Formula; Case; Method; Remark; Log10 of the uptake rate on oxidised W over that on HfO2 (150 °C); Log10 of the uptake rate on oxidised W over that on HfO2 (250 °C); Log10 of the uptake rate on oxidised W over that on HfO2 (350 °C)
amorphous WO3 with 4.1 OH per nm² (a model of tungsten's native oxide) versus amorphous HfO2 with 6.7 OH per nm²; "initial uptake of tetrakis(dimethylamido)hafnium after the inhibitor bis(dimethylamino)dimethylsilane (100 Pa; a layer with a one-molecule gap in each cell wherever it stays), precursor at 10 Pa"; transition-state theory on rev-vdW-DF2//r2SCAN+rVV10 (no better than guessing on published processes); "this method missed its lab check on sticking probabilities; first steps on ideal surfaces, not a film's selectivity; one patch of a glass that a learned potential made; this approach missed its lab check on selectivity; uptake on HfO2 may be too high; uptake on oxidised W may be too low"; -9.9; -9.5; -9.0